Simulation summary

GaB4P5 (Cm), under +1.2% shear between [001] and [010] by PET-MAD-S 1.6 (machine-learned potential) → strain energy per atom 0.620 meV/atom, shear stress τ 1.304 GPa